Crystal	Space group	Case	Theory	Remark	Oxygen-17 quadrupole coupling constant (QCC) [MHz]
monoclinic HfO2	P2_1/c	F–Mg complex (F_O–Mg_Hf), charge 0, spin 1/2, on the O site with 3 Hf at a mean 2.08 Å, about C1 symmetry, nucleus: O with 3 Hf at 2.04 to 2.18 Å, 2.64 Å from the atom with the most spin	PBEsol on HSE06 geometries	this charge is never the stable one; the sign means little, as η is near 1	1.37